{"compound": "low-density amorphous SiO2", "system": "one Ne atom, at the limiting aperture of a single model cell, centered 3.08 Å from the closest atom of the undeformed glass, with a nearest contact of 3.08 Å from diffusant Ne to network O", "method": "r²SCAN+rVV10", "remark": "not checked against measurements; the glass is a bond-switching model; the barrier is only a lower bound for its path; a lower path may be missing; the top is approximate, as no saddle converged", "energy barrier for permeation from the gas phase to the highest saddle point on the most favourable path through the glass [eV]": -0.08, "energy barrier for diffusion along the easiest path through the glass (highest point minus lowest-energy site) [eV]": 0.06, "ZPE correction to the permeation barrier [eV]": 0.01}